Calculations on BiSc₄Te₃ (space group I4/mmm) with r²SCAN yield a volume per atom of 25.9 A^3/atom.